rhombohedral Cl3LiSn (#148) by r²SCAN+rVV10 => G 3 GPa, Young's modulus of elasticity 9 GPa
orthorhombic Ag2SSnTe2 (#36), (100) facet by r2SCAN meta-GGA (remark: on (100), next to S and Sn) => kinetic barrier to dissociative adsorption of H2 gas with the r2SCAN meta-GGA 1.347 eV, adsorption energy ΔE_ads of H2 dissociated into neighboring fragments, calculated with r2SCAN 0.88 eV, r²SCAN transition state energy for dissociative chemisorption of H2 1.35 eV
hexagonal AsLaNi (#194) by r²SCAN+rVV10 => G 47 GPa, Young's modulus of elasticity 122 GPa
tetragonal NbPd2Pt (#139), (112) facet by r2SCAN meta-GGA => γ_surf 1.91 J/m²